Simulation summary

Nb [Im-3m], free-standing 0.7 nm thick (110) film, 3 atomic layers, with 6.4 N atoms/nm² adsorbed in an ordered layer on the top face, 300 K, current along [001]
functional: r2SCAN
remark: not checked against measurements
ballistic Landauer conductance per width: 10.6 G₀/nm
area-specific ballistic conductance G_bal/A: 1.17 ×10¹⁵ S/m²
ballistic conductance per unit area relative to bulk: 0.612
bulk-normalized conductivity (CRTA, same τ as bulk): 0.505
G_bal/G_bal,clean along the same crystal direction: 0.689